Calculated properties

Calculations on the band of the O-H stretch of OH bonded to Zr (one mode per cell) at the reacting site after the step Zr-O-H* + HfCl4 → Zr-O-HfCl3* + HCl (earlier: ZrCl4 binds at O-H and loses Cl as HCl, then H2O replaces the grafted group's Cl with OH, releasing HCl (three times)) on low-cristobalite SiO2(101) (single-silanol coverage: 4.9 nm⁻²) (1.6 nm² per periodic cell) with PBEsol (remark: not checked against measurements; the product may have lower forms) yield an IR intensity per cell with the field normal to the surface of 35 km/mol.